Simulation summary

Crystal & Symmetry & Functional & Result \\
\hline
Ca$_{7}$Ag$_{16}$MgTe$_{16}$ & P$\bar{3}$m1, no. 164 & HSEsol & theoretical density 6.42 g/cc; E$_{hull}$ (compound itself excluded from the hull) 5 meV per atom \\
VSe$_{5}$ & P$\bar{1}$, no. 2 & r2SCAN+rVV10 & theoretical density 5.29 g/cc; E$_{hull}$ (compound itself excluded from the hull) 125 meV per atom; atomisation energy per atom 3.38 eV per atom; N(E$_{F}$) 0.10 per eV per atom \\
TaRu$_{5}$ & P$\bar{6}$2m, no. 189 & r2SCAN & theoretical density 13.38 g/cc; E$_{hull}$ (compound itself excluded from the hull) 75 meV per atom; atomisation energy per atom 6.68 eV per atom; N(E$_{F}$) 1.07 per eV per atom \\
Ba$_{3}$Sc$_{2}$O$_{5}$F$_{2}$ & I4/mmm, no. 139 & r2SCAN & theoretical density 5.39 g/cc; E$_{hull}$ (compound itself excluded from the hull) -14 meV per atom; atomisation energy per atom 6.17 eV per atom \\